DFT results

compound; symmetry; system; theory; remark; result
Cs4Li2Na2Se3Te; Fmm2; at a pressure of 3 GPa; r²SCAN; -; theoretical minimum direct band gap 2.730 eV
Ge2Si3Sn5; Imm2; -; rSCAN; doubtful: it includes the strain energy of another functional's geometry; formation energy per atom 0.14 eV atom⁻¹
Pt3Rh; Pm-3m; -; r²SCAN; without LO-TO splitting; top zone-centre optical mode 203 cm^-1
Hf2NbZn; P4/mmm; -; HSE; -; formation energy per atom -0.04 eV atom⁻¹
Ag4Al5Ni; P4/mmm; -; r²SCAN; -; electronic density of states near the Fermi level (within about 0.2 eV) 0.297 states/eV per atom
AlB3Ga2N2P4; Cm; +1.5% equibiaxial strain in (001); HSE; -; "longest Al–X distance (X = first-shell neighbor) 2.269 Å; εzz (z normal to the (001) plane) -0.962 %"
Br2Cl2Li2Zn; Cmm2; -; r²SCAN+D3(BJ); -; electron effective mass m* 0.40 m0
CuHf2NZr; P4/mmm; -; HSEsol+SOC; -; electronic density of states near the Fermi level (within about 0.2 eV) 0.315 states/eV per atom
CdHgMn2Te4; P3m1; -; GGA-PBEsol; not the ground state; formation energy per atom -0.05 eV atom⁻¹
AcRhH6; R-3m; -2% biaxial strain in the (0001) plane; GGA-PBEsol; -; average volume per atom 9.4 A^3/atom
epsilon-InSe; -; [0001] axis strained uniaxially by -2%; r²SCAN+D3(BJ); -; average volume per atom 29.1 A^3/atom
BiTeYb2; R-3m; -; HSE; -; "electronic density of states near the Fermi level (within about 0.2 eV) 0.406 states/eV per atom; average electron speed at the Fermi level 5.204 10⁵ m/s"
SrAuSb; F-43m; -; r²SCAN; -; theoretical Eg 0.00 eV
TaRhPtZn; I-4m2; -; optB86b-vdW; -; "electronic density of states near the Fermi level (within about 0.2 eV) 0.363 states/eV per atom; average electron speed at the Fermi level 3.086 10⁵ m/s"
NbMoS4; Amm2; -; optB88-vdW; -; average volume per atom 18.9 A^3/atom
AgIr7; P4/mmm; -1.5% equibiaxial strain in (110); PET-OMat-S (machine-learned potential); -; lowest optical phonon frequency at Γ (imaginary shown as negative) 50.35 cm^-1
Ca2HgO3; R-3m; -; DSH; -; theoretical minimum direct band gap 5.054 eV
PdY; Cmcm; -; OFR2; -; "electronic density of states near the Fermi level (within about 0.2 eV) 0.676 states/eV per atom; average electron speed at the Fermi level 4.740 10⁵ m/s"
Cd2Mg3S6Zn; P3m1; -; r²SCAN; -; average volume per atom 23.1 A^3/atom
HfNb2; Cmcm; -; HSE; -; electronic density of states near the Fermi level (within about 0.2 eV) 0.957 states/eV per atom
Mg2Pd3Sb; P-3m1; -1.2% equibiaxial strain in (0001); r²SCAN; -; "lattice constant a 4.492 Å; lattice parameter c 5.604 Å; density ρ 8.304 g/cc; average nearest-neighbor distance 2.748 Å; smallest first-neighbour distance of magnesium 2.744 Å; longest Mg–X distance (X = first-shell neighbor) 3.217 Å"
Nb5Sn; Cmmm; -; HISS; -; theoretical Eg 0.00 eV
BiCs2Li4Sb; Pmm2; -; DFT-LDA; doubtful; harmonic average of the effective mass of holes over crystal directions 0.254 m0
CO2Ta2W; Amm2; in the Ta2WCN2 lattice; HISS+SOC; -; theoretical Eg 0.00 eV